Computed values

We ran DFT (r2SCAN) on scandium monoselenide (ScSe) (space group P6_3/mmc, #194) and found that its λ⟨ω²⟩ (r2SCAN, with any SOC correction) is 135 meV² and its α²F-weighted log-average phonon energy from r2SCAN, including any correction for SOC is 17.0 meV. When Ba2Ag3InSn4 (space group P-4m2, #115) is calculated with Eliashberg theory (on r²SCAN's linear response, with PBEsol's spin-orbit correction), the λ⟨ω²⟩ (r2SCAN, with any SOC correction) is 54 meV² and the α²F-weighted log-average phonon energy from r2SCAN, including any correction for SOC is 6.0 meV. When Y4RhAl12 (space group Im-3m, #229) is calculated with DFT (r2SCAN), the λ⟨ω²⟩ (r2SCAN, with any SOC correction) is 158 meV² and the α²F-weighted log-average phonon energy from r2SCAN, including any correction for SOC is 22.7 meV. We ran Eliashberg theory (on r²SCAN's linear response, with PBEsol's spin-orbit correction) on ScHfN2 (space group R-3m, #166) and found that its λ⟨ω²⟩ (r2SCAN, with any SOC correction) is 979 meV² and its logarithmically averaged phonon energy ħω_log is 37.6 meV. We ran DFT (r2SCAN) on Ca6Mg2O (space group Fm-3m, #225) and found that its λ⟨ω²⟩ (r2SCAN, with any SOC correction) is 102 meV² and its α²F-weighted log-average phonon energy from r2SCAN, including any correction for SOC is 14.9 meV.